Crystal; Symmetry; Case; measured; Theory; Remark; Mean electron effective mass [m_e]
N-Nb₂O₅; C2/m; -; Nb2O5 (phase not stated): electron mass = 3 m_e (density-of-states); mTASK; -; 0.71
TiPbAs₂O₈; C2/m; +3% biaxial strain in the (010) plane; -; MGGAC; doubtful; 1.54